ordered Sn3P0.5As1.5 (space group R-3m, #166), 1 GPa | r2SCAN meta-GGA | volume: 29.5 Å^3/atom
ordered Ga0.25In0.75N (space group Pm, #6), ε_biax = -1% in the (001) plane | GFN1-xTB (tight binding) | volume: 15.9 Å^3/atom